{"compound": "RhTa", "space_group": "#129", "method": "hybrid DFT (HSE06)", "remark": "doubtful", "average vF [10⁵ m/s]": 4.490}
{"compound": "CaCl2(101) slab", "space_group": "#136", "system": "6.9 Å slab", "method": "DFT (PBEsol)", "E_surf [J/m^2]": 0.30}
{"compound": "As2Ca2CsRb", "space_group": "#99", "method": "DFT (PBEsol)", "mean atomic volume [Å³ per atom]": 35.0}
{"compound": "Mo3Re2S7Te3", "space_group": "Cm", "method": "r2SCAN+D3(BJ)", "enthalpy of formation [eV atom⁻¹]": -0.62}